First-principles data

orthorhombic Ti3SiC(001) surface (space group Pnma, #62), film thickness 5.9 Å by PET-OMAD-S (machine-learned potential) → surface energy per unit area 2.30 J/m2
monoclinic Co2Ir3Ru2(100) surface (space group C2/m, #12), film thickness 8.7 Å by vdW-DF-cx (remark: doubtful: it includes the strain energy of another functional's geometry) → surface energy per unit area 3.22 J/m2
NaAuC2 (space group P4/mmm), (110) surface, 13.1 Å film by SevenNet-0 (machine-learned potential) → surface energy per unit area 0.14 J/m2
monoclinic ZnBaP(100) surface (space group C2/m, #12), film thickness 11.4 Å by PET-MAD-S 1.6 (machine-learned potential) → surface energy per unit area 0.77 J/m2
tetragonal BiYLa(100) surface (space group P4/nmm, #129), film thickness 6.9 Å by LDA (remark: doubtful: it includes the strain energy of another functional's geometry) → surface energy per unit area 1.11 J/m2
orthorhombic Ta2AlScO8(100) surface (space group Cmmm, #65), film thickness 9.7 Å by SOGGA (remark: doubtful: it includes the strain energy of another functional's geometry) → surface energy per unit area 2.39 J/m2
rhombohedral ordered W0.6Mo0.4(0001) surface (space group R-3m, #166), film thickness 4.5 Å by PBEsol → surface energy per unit area 3.75 J/m2
V3Cu (space group Cmmm), (010) surface, 9.7 Å film by rMS-RPBEl (remark: doubtful: it includes the strain energy of another functional's geometry) → surface energy per unit area 2.38 J/m2
tetragonal Au2Pd2V(110) surface (space group I4/mmm, #139), film thickness 5.9 Å by HSE06 (remark: doubtful: it includes the strain energy of another functional's geometry) → surface energy per unit area 1.45 J/m2
monoclinic Zn2MgSe2Te(010) surface (space group Cm, #8), film thickness 6.2 Å by LDA (remark: doubtful: it includes the strain energy of another functional's geometry) → surface energy per unit area 0.51 J/m2
orthorhombic RhSr2BaO5(100) surface (space group Immm, #71), film thickness 7.6 Å by optPBE-vdW (remark: doubtful: it includes the strain energy of another functional's geometry) → surface energy per unit area 1.07 J/m2
trigonal ordered AlP0.5As0.25Sb0.25(11-20) surface (space group P3m1, #156), film thickness 6.0 Å by MACE-MPA-0 (machine-learned potential) → surface energy per unit area 0.55 J/m2
rhombohedral In2Ti3(0001) surface (space group R-3m, #166), film thickness 4.9 Å by PET-OMat-S (machine-learned potential) → surface energy per unit area 1.32 J/m2
monoclinic IrK2Cl2Br4(001) surface (space group C2/m, #12), film thickness 5.8 Å by r2SCAN → surface energy per unit area 0.09 J/m2
tetragonal Mo5W4(110) surface (space group I4/mmm, #139), film thickness 20.0 Å by r2SCAN+SOC → surface energy per unit area 3.19 J/m2
orthorhombic Mn3P(001) surface (space group Cmcm, #63), film thickness 8.6 Å by r2SCAN+rVV10 (remark: not the ground state; doubtful: it includes the strain energy of another functional's geometry) → surface energy per unit area 1.52 J/m2